Simulation summary

PET-OMat-S (machine-learned potential) predicts that NiFeRh<sub>2</sub>Zr<sub>8</sub> [P422, tetragonal] (1/1 superlattice) has a shear modulus (Hill average) of 15.45 GPa, a Young's modulus (Hill average) of 44.31 GPa, a Poisson's ratio (Hill average) of 0.434, a longitudinal speed of sound in a polycrystal of 4.215 km/s, a transverse speed of sound in a polycrystal of 1.434 km/s and an elastic Debye temperature of 180.9 K.
SevenNet-l3i5 (machine-learned potential) gives ZnMgC [P3m1, trigonal] (3/3 superlattice) a shear modulus (Hill average) of 71.79 GPa, a Young's modulus (Hill average) of 179.4 GPa, a Poisson's ratio (Hill average) of 0.250, a longitudinal speed of sound in a polycrystal of 6.802 km/s, a transverse speed of sound in a polycrystal of 3.928 km/s and an elastic Debye temperature of 565.5 K.
EAM (force field) predicts that Al<sub>2</sub>NiCoTi [Pm, monoclinic] (1/1 superlattice) (remark: doubtful: it relaxed to a cell whose proportions differ from the given one's by over 8%) has a shear modulus (Hill average) of 40.04 GPa, a Young's modulus (Hill average) of 105.4 GPa, a Poisson's ratio (Hill average) of 0.317, a longitudinal speed of sound in a polycrystal of 5.481 km/s, a transverse speed of sound in a polycrystal of 2.840 km/s and an elastic Debye temperature of 386.5 K.
MACE-MPA-0+D3(BJ) (machine-learned potential) gives Sr<sub>2</sub>BaTeSe<sub>2</sub> [Cc, monoclinic] a shear modulus (Hill average) of 24.41 GPa, a Young's modulus (Hill average) of 60.54 GPa, a highest zone-centre vibration of the computed cell of 150.1 cm⁻¹, a Poisson's ratio (Hill average) of 0.240, a longitudinal speed of sound in a polycrystal of 3.841 km/s and a transverse speed of sound in a polycrystal of 2.246 km/s.
SevenNet-0 (machine-learned potential) gives Co<sub>4</sub>Y<sub>2</sub>SiGe [Amm2, orthorhombic] (1/1 superlattice) a shear modulus (Hill average) of 48.64 GPa, a Young's modulus (Hill average) of 130.3 GPa, a highest zone-centre vibration of the computed cell of 372.4 cm⁻¹, a Poisson's ratio (Hill average) of 0.339, a longitudinal speed of sound in a polycrystal of 5.457 km/s and a transverse speed of sound in a polycrystal of 2.691 km/s.
SevenNet-0 (machine-learned potential) gives PtNiMo<sub>2</sub> [P2/m, monoclinic] (2/2 superlattice) a shear modulus (Hill average) of 39.01 GPa, a Young's modulus (Hill average) of 111.0 GPa, a Poisson's ratio (Hill average) of 0.422, a longitudinal speed of sound in a polycrystal of 4.749 km/s, a transverse speed of sound in a polycrystal of 1.740 km/s and an elastic Debye temperature of 242.0 K.
PET-OMat-S (machine-learned potential) gives HfCr2 [Fd-3m] a shear modulus (Hill average) of 64.27 GPa, a Young's modulus (Hill average) of 172.8 GPa, an elastic constant C11 of 263.6 GPa, an elastic constant C12 of 145.6 GPa, an elastic constant C44 of 68.04 GPa and a Poisson's ratio (Hill average) of 0.344.
SevenNet-l3i5 (machine-learned potential) gives Cr<sub>2</sub>V<sub>2</sub>NbTa [Imm2, orthorhombic] (1/1 superlattice) a shear modulus (Hill average) of 53.07 GPa, a Young's modulus (Hill average) of 147.6 GPa, a highest zone-centre vibration of the computed cell of 354.0 cm⁻¹, a Poisson's ratio (Hill average) of 0.390, a longitudinal speed of sound in a polycrystal of 5.693 km/s and a transverse speed of sound in a polycrystal of 2.417 km/s.